alpha-aluminium oxide, Hf_Al-N_O associate, charge 0, atom: Hf with 5 O at 1.98 to 2.15 Å and 1 N at 2.01 Å, part of the defect by PBEsol ΔSCF on r2SCAN geometries (remark: such values missed their lab check, which had only other elements; the frozen core may make Hf's shifts 10 to 20% too large) -> Hf 4f core-level shift with respect to Hf_Al in the +1 charge state -1.19 eV
monoclinic hafnium dioxide [P21/c, No. 14], S_O-Sn_Hf associate, charge 0, on the O site with 3 Hf at 2.04 to 2.14 Å, atom: Hf with 6 O at 2.04 to 2.28 Å and 1 S at 2.52 Å, 2.5 Å from the defect by r2SCAN ΔSCF (remark: such values missed their lab check, which had only other elements; the frozen core may make Hf's shifts 10 to 20% too large) -> change in hafnium 4f binding energy from its perfect-crystal value -0.20 eV, initial-state contribution to the Hf 4f core-level shift relative to the perfect crystal -0.07 eV, ΔE_B(Hf 4f) due to final-state effects (vs. the pristine host) -0.13 eV
amorphous HfO2/amorphous SiO2 heterostructure, Hf atom (bonded to 6 O at 1.97 to 2.73 Å; 2.1 Å from the defect's centre; 4.8 Å into the amorphous HfO2 from the other interface) at an O vacancy (charge +1; spin moment 1 μB; 5.5 Å into the amorphous HfO2 from the interface) in a stack by PBEsol ΔSCF on HSE06 geometries (remark: atoms' shifts narrowly missed their lab check; one small model of the interface; the mean of any spin-split line; the frozen core made Hf's shifts 21% too large in test molecules) -> Hf 4f binding energy shift with respect to the same atom without the defect -0.12 eV
HfO2/SiO2 gate stack on Si(110), Hf atom (bonded to 6 O at 1.97 to 2.34 Å and 1 H at 2.03 Å; bonded to the added H; 1.2 Å into the amorphous HfO2 from the SiO2/HfO2 interface nearest the channel's lower face) at interstitial H (charge -1; 0.6 Å into the amorphous SiO2 from the SiO2/HfO2 interface nearest the channel's lower face) in a stack by HSE06 ΔSCF (remark: atoms' shifts narrowly missed their lab check; one small model of the interface; a final state kept from drawing electrons into an empty level; the frozen core made Hf's shifts 21% too large in test molecules) -> Hf 4f BE shift (reference: mean peak position inside the amorphous HfO2, defect absent) -0.63 eV